{"formula": "CsAsH", "sg": "C2/m, no. 12", "xc": "PET-OMAD-S (machine-learned potential)", "remark": "without LO-TO splitting", "highest zone-center phonon [cm-1]": 1930}
{"formula": "LaYIrGa", "sg": "Amm2, no. 38", "xc": "GGA-PBEsol", "remark": "without LO-TO splitting", "highest zone-center phonon [cm-1]": 197}
{"formula": "Pd5Ni", "sg": "P4/mmm", "xc": "EAM (force field)", "remark": "without LO-TO splitting", "highest zone-center phonon [cm-1]": 236}
{"formula": "MnTiVS4", "sg": "Cm, no. 8", "xc": "PET-OMat-S (machine-learned potential)", "remark": "without LO-TO splitting", "highest zone-center phonon [cm-1]": 410}
{"formula": "MnFe2Ni", "sg": "R-3m, no. 166", "xc": "MEAM (force field)", "remark": "without LO-TO splitting", "highest zone-center phonon [cm-1]": 259}
{"formula": "LaHfNbN3", "sg": "P21/m, no. 11", "xc": "SevenNet-l3i5 (machine-learned potential)", "remark": "without LO-TO splitting", "highest zone-center phonon [cm-1]": 556}
{"formula": "Ta2Nb2Mn", "sg": "I4/mmm, no. 139", "xc": "GGA-PBEsol", "remark": "without LO-TO splitting", "highest zone-center phonon [cm-1]": 254}
{"formula": "HfPtNiZn", "sg": "I-4m2", "xc": "GGA-PBEsol", "remark": "without LO-TO splitting", "highest zone-center phonon [cm-1]": 205}
{"formula": "SrLaSi4", "sg": "I-4m2, no. 119", "xc": "MACE-MPA-0 (machine-learned potential)", "remark": "without LO-TO splitting", "highest zone-center phonon [cm-1]": 374}
{"formula": "PtPdSi2", "sg": "P21/m, no. 11", "xc": "PET-MAD-S 1.6 (machine-learned potential)", "remark": "without LO-TO splitting", "highest zone-center phonon [cm-1]": 381}
{"formula": "In2F3", "sg": "C2/m", "xc": "AM05", "remark": "without LO-TO splitting", "highest zone-center phonon [cm-1]": 374}
{"formula": "Ag7Cu", "sg": "P4/mmm, no. 123", "xc": "EAM (force field)", "remark": "without LO-TO splitting", "highest zone-center phonon [cm-1]": 197}
{"formula": "Ba2GeBi2", "sg": "C2/m", "xc": "PET-OMAD-S+D3(BJ) (machine-learned potential)", "remark": "without LO-TO splitting", "highest zone-center phonon [cm-1]": 177}
{"formula": "IrSn4", "sg": "P4/nbm", "xc": "GGA-PBEsol", "remark": "without LO-TO splitting", "highest zone-center phonon [cm-1]": 164}
{"formula": "YNi2Al2", "sg": "I4/mmm, no. 139", "xc": "GGA-PBEsol", "remark": "without LO-TO splitting", "highest zone-center phonon [cm-1]": 351}
{"formula": "CdZn4S2Se3", "sg": "R3m, no. 160", "xc": "PET-OMat-S (machine-learned potential)", "remark": "without LO-TO splitting", "highest zone-center phonon [cm-1]": 315}
{"formula": "BaCaCuO3", "sg": "C2/m, no. 12", "xc": "GGA-PBEsol", "remark": "without LO-TO splitting", "highest zone-center phonon [cm-1]": 525}
{"formula": "SrPtTeO6", "sg": "P312, no. 149", "xc": "GGA-PBEsol", "remark": "without LO-TO splitting", "highest zone-center phonon [cm-1]": 657}
{"formula": "Mg2Zn3STe4", "sg": "R3m", "xc": "DFT-LDA", "remark": "without LO-TO splitting", "highest zone-center phonon [cm-1]": 368}
{"formula": "RuPtNi3Al5", "sg": "P4mm, no. 99", "xc": "GGA-PBEsol", "remark": "without LO-TO splitting", "highest zone-center phonon [cm-1]": 386}
{"formula": "Mg5Sc3", "sg": "I4/mmm, no. 139", "xc": "GGA-PBEsol", "remark": "without LO-TO splitting", "highest zone-center phonon [cm-1]": 265}
{"formula": "Sr2Ir2Sn", "sg": "C2/c, no. 15", "xc": "PET-OMAD-S (machine-learned potential)", "remark": "without LO-TO splitting", "highest zone-center phonon [cm-1]": 192}
{"formula": "Cd3Zn3S4Se2", "sg": "C2, no. 5", "xc": "GGA-PBEsol", "remark": "without LO-TO splitting", "highest zone-center phonon [cm-1]": 303}
{"formula": "Mg3Au2In", "sg": "P4/mmm, no. 123", "xc": "GGA-PBEsol", "remark": "without LO-TO splitting", "highest zone-center phonon [cm-1]": 264}